Simulation summary

MoF₆/B₂H₆ thermal ALD process for Mo on Mo(321), doses: 10 Pa for 2 s then 100 Pa for 10 s, with 5 s purges; a mean-field microkinetic model on RPBE//rev-vdW-DF2 (worse than guessing on published processes) (remark: this model missed its lab check; every site acts as a step edge in the model; saturation is unsure, as dense layers rebuild the surface; etching; that may be false, as this functional puts deposition too far uphill; etching may be this functional's error); net Mo growth per cycle (400 °C): -48000 atoms/nm²